Simulation summary

Q: What does r²SCAN+rVV10 give for NePt₃O₄ (100) [Pm3̄n]?
A: The surface energy is 2.2 J/m^2.

Task: estimate the r²SCAN+rVV10 result for the (111) surface of Pd3BiH [Pm-3m].
Answer: surface energy 0.8 J/m^2

Q: What does r2SCAN give for calcite-type gallium borate (101̄4) [R3̄c]?
A: The surface energy is 0.9 J/m^2.

Task: estimate the r²SCAN+rVV10 result for Tc₂H (011̄1) [P3̄m1].
Answer: surface energy 3.0 J/m^2

Task: estimate the r2SCAN result for BiAgBa (101̄1) [P6₃/mmc].
Answer: surface energy 0.5 J/m^2

Q: What does PBE give for hexagonal close-packed osmium (101̄1)?
A: The surface energy is 3.5 J/m^2.

Q: What does PBE give for Hf₂MgLiGe₂ (110) [P4̄m2]?
A: The surface energy is 1.2 J/m^2.

Q: What does r²SCAN+rVV10 give for BaGe₂H (011̄1) [P3m1]?
A: The surface energy is 0.5 J/m^2.

Q: What does r²SCAN+rVV10 give for BiInAu₃ (201) [Cc]?
A: The surface energy is 0.7 J/m^2.

Task: estimate the r²SCAN+rVV10 result for HfTlS₂ (0001) [P3m1].
Answer: surface energy 0.3 J/m^2

Task: estimate the r2SCAN result for Pt₁₁Ti₃H₂ (010) [C222] (a different cut).
Answer: surface energy 0.9 J/m^2

Task: estimate the r²SCAN+rVV10 result for the (131) surface of InCl [Cmcm] (remark: perhaps lowered by a distortion).
Answer: surface energy 0.2 J/m^2